{"compound": "I6SnTh", "space_group": "P-31c, trigonal", "system": "substitutional Te impurity at the I site (Te(I))", "method": "r2SCAN+rVV10, against HSE06's band edges", "dopant acceptor ionisation energy (Ea − Ev) [eV]": 0.71, "deepest defect transition level, from the nearer of the VBM and CBM [eV]": 0.71}